Computed values

Compound; Symmetry; Theory; Result; expt.
Cs3Au3P2; R-3m; r²SCAN+rVV10; "density 6.99 g/cm³; energy above competing phases -64 meV/atom; cohesive energy 3.21 eV/atom"; -
HS2O4Cl3; P-1; r²SCAN+rVV10; "density 2.23 g/cm³; energy above competing phases 123 meV/atom; cohesive energy 3.19 eV/atom"; -
Hf3Co4Si4; Immm; DFT-r2SCAN; "density 9.73 g/cm³; cohesive energy 5.89 eV/atom; states at Fermi level 0.44 per eV per atom"; -
CaCoC; P42/mmc; DFT-r2SCAN; "density 3.77 g/cm³; energy above competing phases 232 meV/atom; cohesive energy 4.73 eV/atom; states at Fermi level 0.03 per eV per atom"; -
TiV2B6; R-3m; DFT-PBE; "density 4.91 g/cm³; energy above competing phases 6 meV/atom; cohesive energy 6.79 eV/atom; states at Fermi level 0.35 per eV per atom"; -
Lu6MnTl2; P-62m; DFT-r2SCAN; "density 10.73 g/cm³; cohesive energy 3.94 eV/atom; states at Fermi level 0.472 per eV per atom"; -
monoclinic Na2ZrCl6; -; DFT-r2SCAN; "density 2.52 g/cm³; energy above competing phases -28 meV/atom; cohesive energy 3.87 eV/atom"; Na2ZrCl6 (P-3m1): density = 2.34 g/cm³
TaW6Os2Ga; R3m; DFT-r2SCAN; "density 18.55 g/cm³; energy above competing phases 46 meV/atom; cohesive energy 7.60 eV/atom; states at Fermi level 0.26 per eV per atom"; -
BPO4; P2/c; DFT-r2SCAN; "density 3.00 g/cm³; energy above competing phases 28 meV/atom; cohesive energy 5.94 eV/atom"; BPO4 (I-4): density = 2.81 g/cm³
Sr2SnS4; Ama2; DFT-r2SCAN; "density 3.67 g/cm³; energy above competing phases 16 meV/atom; cohesive energy 4.30 eV/atom"; Sr2SnS4 (orthorhombic): density = 3.66 g/cm³ (alternative orthorhombic cell, X-ray density)
PCl4; Cm; r²SCAN+D4; "density 1.96 g/cm³; energy above competing phases 37 meV/atom"; -
RbBrCl2; P6222; DFT-r2SCAN; "density 1.60 g/cm³; energy above competing phases 102 meV/atom; cohesive energy 2.28 eV/atom"; -